Crystal	Space group	Theory	Result
Tl2UO10P2	P-1, no. 2	DFT-r2SCAN	average volume of thallium atoms by Bader partitioning 22.6 Å³; average volume of uranium atoms by Bader partitioning 14.8 Å³; average volume of phosphorus atoms by Bader partitioning 2.8 Å³; average volume of oxygen atoms by Bader partitioning 15.2 Å³
Ba4AsN	P2/m, no. 10	r2SCAN+rVV10	average volume of barium atoms by Bader partitioning 45.0 Å³; average volume of arsenic atoms by Bader partitioning 46.2 Å³; average volume of nitrogen atoms by Bader partitioning 22.8 Å³
Bi3AuBa3	Imm2, no. 44	r2SCAN+rVV10	average volume of barium atoms by Bader partitioning 31.1 Å³; average volume of gold atoms by Bader partitioning 33.8 Å³; average volume of bismuth atoms by Bader partitioning 46.2 Å³
Bi2Po2S	R-3m	r2SCAN+rVV10	average volume of bismuth atoms by Bader partitioning 26.5 Å³; average volume of polonium atoms by Bader partitioning 42.4 Å³; average volume of sulfur atoms by Bader partitioning 27.1 Å³
Bi2PtOsZr2	I-42d, no. 122	DFT-r2SCAN	average volume of zirconium atoms by Bader partitioning 15.5 Å³; average volume of osmium atoms by Bader partitioning 25.8 Å³; average volume of platinum atoms by Bader partitioning 26.1 Å³; average volume of bismuth atoms by Bader partitioning 26.4 Å³
SrCaO2	P4/mmm	DFT-r2SCAN	average volume of strontium atoms by Bader partitioning 16.0 Å³; average volume of calcium atoms by Bader partitioning 12.6 Å³; average volume of oxygen atoms by Bader partitioning 16.9 Å³
Cu4Sc3Ge4	Immm, no. 71	DFT-r2SCAN	average volume of scandium atoms by Bader partitioning 11.3 Å³; average volume of copper atoms by Bader partitioning 14.0 Å³; average volume of germanium atoms by Bader partitioning 20.8 Å³
SnSrTl2Cl6	R3, no. 146	r2SCAN+rVV10	average volume of thallium atoms by Bader partitioning 34.3 Å³; average volume of strontium atoms by Bader partitioning 19.1 Å³; average volume of tin atoms by Bader partitioning 23.6 Å³; average volume of chlorine atoms by Bader partitioning 33.7 Å³
ScLa2K3Te6	C2/m, no. 12	r2SCAN+rVV10	average volume of potassium atoms by Bader partitioning 22.6 Å³; average volume of lanthanum atoms by Bader partitioning 23.6 Å³; average volume of scandium atoms by Bader partitioning 12.5 Å³; average volume of tellurium atoms by Bader partitioning 51.4 Å³
PtNi3V2	Pmm2, no. 25	DFT-r2SCAN	average volume of vanadium atoms by Bader partitioning 9.4 Å³; average volume of nickel atoms by Bader partitioning 11.9 Å³; average volume of platinum atoms by Bader partitioning 17.5 Å³
CrMo2	Cmcm, no. 63	DFT-r2SCAN	average volume of molybdenum atoms by Bader partitioning 15.9 Å³; average volume of chromium atoms by Bader partitioning 11.7 Å³
MoNaCs2Br6	Fm-3m, no. 225	r2SCAN+U+rVV10	average volume of cesium atoms by Bader partitioning 38.5 Å³; average volume of sodium atoms by Bader partitioning 9.0 Å³; average volume of molybdenum atoms by Bader partitioning 15.1 Å³; average volume of bromine atoms by Bader partitioning 37.6 Å³
EuCeB8	Cmmm, no. 65	DFT-r2SCAN	average volume of cerium atoms by Bader partitioning 18.0 Å³; average volume of europium atoms by Bader partitioning 16.4 Å³; average volume of boron atoms by Bader partitioning 8.9 Å³
Ir3Tm5	P4/ncc, no. 130	DFT-r2SCAN	average volume of thulium atoms by Bader partitioning 16.4 Å³; average volume of iridium atoms by Bader partitioning 31.9 Å³
C25H25BrO5	P1, no. 1	r2SCAN+rVV10	average volume of carbon atoms by Bader partitioning 9.5 Å³; average volume of hydrogen atoms by Bader partitioning 6.6 Å³; average volume of oxygen atoms by Bader partitioning 16.4 Å³; average volume of bromine atoms by Bader partitioning 36.6 Å³
Bi2CrZr4	I4/mcm, no. 140	DFT-r2SCAN	average volume of zirconium atoms by Bader partitioning 17.9 Å³; average volume of chromium atoms by Bader partitioning 20.3 Å³; average volume of bismuth atoms by Bader partitioning 39.1 Å³
C18H15CrNO3	P-1, no. 2	r2SCAN+rVV10	average volume of nitrogen atoms by Bader partitioning 15.4 Å³; average volume of hydrogen atoms by Bader partitioning 6.4 Å³; average volume of chromium atoms by Bader partitioning 9.1 Å³; average volume of carbon atoms by Bader partitioning 10.5 Å³; average volume of oxygen atoms by Bader partitioning 19.8 Å³
Ni5IrSe12	C2/m	r2SCAN+rVV10	average volume of nickel atoms by Bader partitioning 10.3 Å³; average volume of iridium atoms by Bader partitioning 17.2 Å³; average volume of selenium atoms by Bader partitioning 22.9 Å³
SnLa4AsSe2	P2/m, no. 10	r2SCAN+rVV10	average volume of lanthanum atoms by Bader partitioning 23.9 Å³; average volume of tin atoms by Bader partitioning 41.7 Å³; average volume of arsenic atoms by Bader partitioning 36.4 Å³; average volume of selenium atoms by Bader partitioning 34.9 Å³
La3PtGa3	C2/m	DFT-r2SCAN	average volume of lanthanum atoms by Bader partitioning 25.1 Å³; average volume of platinum atoms by Bader partitioning 27.5 Å³; average volume of gallium atoms by Bader partitioning 25.1 Å³
C17H10N4O5	C2/c, no. 15	r2SCAN+rVV10	average volume of carbon atoms by Bader partitioning 8.8 Å³; average volume of hydrogen atoms by Bader partitioning 4.2 Å³; average volume of oxygen atoms by Bader partitioning 16.6 Å³; average volume of nitrogen atoms by Bader partitioning 12.6 Å³
InRb2P2S7	C2/m, no. 12	r2SCAN+rVV10	average volume of rubidium atoms by Bader partitioning 28.1 Å³; average volume of indium atoms by Bader partitioning 15.2 Å³; average volume of phosphorus atoms by Bader partitioning 10.6 Å³; average volume of sulfur atoms by Bader partitioning 32.1 Å³
Sr2Ga7Al	P-4m2	DFT-r2SCAN	average volume of strontium atoms by Bader partitioning 19.3 Å³; average volume of gallium atoms by Bader partitioning 22.3 Å³; average volume of aluminum atoms by Bader partitioning 14.8 Å³
Cs2KTe3	Cmcm	r2SCAN+rVV10	average volume of cesium atoms by Bader partitioning 43.0 Å³; average volume of potassium atoms by Bader partitioning 24.5 Å³; average volume of tellurium atoms by Bader partitioning 53.4 Å³
Ga2Ni2Ba	Fddd, no. 70	DFT-r2SCAN	average volume of barium atoms by Bader partitioning 26.4 Å³; average volume of nickel atoms by Bader partitioning 17.4 Å³; average volume of gallium atoms by Bader partitioning 20.0 Å³
NbTlB2O6	Pna21, no. 33	DFT-r2SCAN	average volume of thallium atoms by Bader partitioning 30.0 Å³; average volume of niobium atoms by Bader partitioning 9.1 Å³; average volume of boron atoms by Bader partitioning 1.6 Å³; average volume of oxygen atoms by Bader partitioning 15.8 Å³
Ir3La3Sb4	I-43d, no. 220	DFT-r2SCAN	average volume of lanthanum atoms by Bader partitioning 21.3 Å³; average volume of iridium atoms by Bader partitioning 24.6 Å³; average volume of antimony atoms by Bader partitioning 27.6 Å³
ZnSrP	Pnma, no. 62	DFT-r2SCAN	average volume of strontium atoms by Bader partitioning 19.4 Å³; average volume of zinc atoms by Bader partitioning 21.2 Å³; average volume of phosphorus atoms by Bader partitioning 32.7 Å³
NaAg2IrCl6	R-3	DFT-r2SCAN	average volume of sodium atoms by Bader partitioning 9.4 Å³; average volume of silver atoms by Bader partitioning 21.4 Å³; average volume of iridium atoms by Bader partitioning 14.8 Å³; average volume of chlorine atoms by Bader partitioning 27.2 Å³
Al4GaAg3Ca2	P-4m2, no. 115	DFT-r2SCAN	average volume of calcium atoms by Bader partitioning 14.8 Å³; average volume of silver atoms by Bader partitioning 30.8 Å³; average volume of gallium atoms by Bader partitioning 25.4 Å³; average volume of aluminum atoms by Bader partitioning 14.3 Å³
Ba3Zn11	Immm	DFT-r2SCAN	average volume of barium atoms by Bader partitioning 27.7 Å³; average volume of zinc atoms by Bader partitioning 21.4 Å³
AlGaMgO4	P4122, no. 91	DFT-r2SCAN	average volume of magnesium atoms by Bader partitioning 5.1 Å³; average volume of gallium atoms by Bader partitioning 6.9 Å³; average volume of aluminum atoms by Bader partitioning 3.2 Å³; average volume of oxygen atoms by Bader partitioning 13.5 Å³